Calculated properties

We ran r2SCAN+rVV10 on CdTeO3 (R-3) and found that its ΔHf is -1.22 eV/atom. Experimentally, CdTeO3 (amorphous) has a formation enthalpy of -618 kJ/mol.

When BaNi2Sn2 (C2/m, No. 12) is calculated with r2SCAN, the total magnetic moment per atom is 0.00 μ_B/atom.

We ran r2SCAN on BiISr (P4/nmm, No. 129) and found that its mean atomic volume is 36.0 A^3/atom.

When Ni2Sn2Th (P4/nmm, No. 129) is calculated with r2SCAN, the volumetric mass density is 9.90 g/cc, the energy relative to competing phases is -7 meV atom⁻¹, the E_coh is 4.88 eV/atom and the electronic DOS g(EF) is 0.45 per eV per atom.

We ran r2SCAN on CuK2Te4Zn (I-4m2, No. 119) and found that its shear modulus is 9 GPa and its elastic modulus is 24 GPa.

When GaGeLi (F-43m, No. 216) is calculated with PBE, the ΔHf is -0.28 eV/atom.

We ran r2SCAN on Al5LaPtTi2 (I4mm, No. 107) and found that its ΔHf is -0.67 eV/atom.

We ran r2SCAN on Sr2Bi2MnO6 (Imm2) and found that its mean atomic volume is 16.0 A^3/atom.

We ran r2SCAN+U on Ge2LiMnO6 (C2/c, No. 15) and found that its volumetric mass density is 4.69 g/cc and its energy relative to competing phases is 22 meV atom⁻¹.

When Be2MoN4Zn (I-4, No. 82) is calculated with r2SCANh, the ΔHf is -0.68 eV/atom.

We ran a test of r2SCAN+rVV10's magnetic order (no splitting calculated) on Cl6CuMnTl2 (Pbam, No. 55) and found that its average altermagnetic splitting ⟨ΔE⟩ from HSE06 is 0.000 eV.

We ran r2SCAN+U+rVV10 on Cl5FeTl3 (Cmcm, No. 63) and found that its ΔHf is -1.14 eV/atom.

When BaBeO6Si2 (P21, No. 4) is calculated with G0W0 with the Bethe-Salpeter equation (from r2SCAN), the calculated G0W0+BSE optical gap is 7.75 eV, the energy of the lowest-lying direct excitonic state at the G₀W₀+BSE level is 7.79 eV and the calculated exciton binding energy included in the optical gap is 0.75 eV.

When AlCa2O5Sc (Cc, No. 9) is calculated with r2SCAN, the ΔHf is -3.42 eV/atom.

We ran r2SCAN on N3Th2W (Immm, No. 71) and found that its volumetric mass density is 12.63 g/cc, its energy relative to competing phases is 145 meV atom⁻¹, its E_coh is 7.10 eV/atom and its electronic DOS g(EF) is 0.34 per eV per atom.

We ran r2SCAN on Ge2Li4Mn3P6 (C222, No. 21) and found that its volumetric mass density is 3.26 g/cc, its E_coh is 3.29 eV/atom and its electronic DOS g(EF) is 0.30 per eV per atom.

We ran PBE on spinel Fe2O4Zn (Fd-3m, No. 227) and found that its maximum on-site magnetic moment is 3.62 μ_B, its magnetization is 0.00 T and its energy advantage of parallel spin alignment over the best alternative arrangement is -145 meV per magnetic atom. Measurements on it find an ordered moment of 4 μB (for Fe, 4.2 K). Measurements on Fe2O4Zn (spinel, Fd-3m) find a saturation magnetisation of 0.197 T (film, nanostructure, sputtered, annealed 400 C in air, nanocrystalline, cation-disordered, field in plane).

We ran r2SCAN+D4 on SeIBr (Pna21) and found that its mean atomic volume is 36.8 A^3/atom.

We ran r2SCAN on BNbRe2 (Cmcm, No. 63) and found that its volumetric mass density is 15.08 g/cc, its E_coh is 7.36 eV/atom and its electronic DOS g(EF) is 0.25 per eV per atom.

We ran r2SCAN with spin-orbit coupling, self-consistent on GaIr4Mn2Zn (P4/mmm, No. 123) and found that its MCA constant K from self-consistent r2SCAN calculations is 7.11 MJ/m³ and its E_MCA per magnetic atom (self-consistent r2SCAN+SOC) is 2.439 meV.

We ran PBE on Ta8PdSe (P4/nmm) and found that its volumetric mass density is 14.60 g/cc, its energy relative to competing phases is -7 meV atom⁻¹, its E_coh is 7.36 eV/atom and its electronic DOS g(EF) is 0.90 per eV per atom.

When GdLiSn (F-43m, No. 216) is calculated with PBE, the total magnetic moment per atom is 0.00 μ_B/atom.

We ran r2SCAN on Ga3Ni7Ta2 (P-3m1, No. 164) and found that its mean atomic volume is 12.4 A^3/atom.

We ran r2SCAN+rVV10 on LiAlC (F-43m) and found that its total magnetic moment per atom is 0.00 μ_B/atom.

We ran r2SCAN on KIr2P2 (I4/mmm) and found that its calculated bandgap energy is 0.00 eV.

When I6TeTl2 (P21/c, No. 14) is calculated with r2SCAN+rVV10, the ΔHf is -0.43 eV/atom.

When Hg2Mn3O8 (C2/m, No. 12) is calculated with r2SCAN+U, the calculated smallest direct gap is 1.70 eV.

When Ge2HoRu2 (I4/mmm, No. 139) is calculated with PBE, the volumetric mass density is 9.54 g/cc, the energy relative to competing phases is -56 meV atom⁻¹ and the electronic DOS g(EF) is 0.54 per eV per atom.

When CoTa2 (I4/mcm, No. 140) is calculated with r2SCAN, the shear modulus is 82.4 GPa and the elastic modulus is 222 GPa.

When Si2Tc2U (I4/mmm, No. 139) is calculated with r2SCAN, the calculated bandgap energy is 0.00 eV.

We ran r2SCAN+U on CoF6Zr (Amm2, No. 38) and found that its ΔHf is -3.31 eV/atom.

We ran r2SCAN+rVV10 on BaGdKO6W (F-43m, No. 216) and found that its mean atomic volume is 14.7 A^3/atom.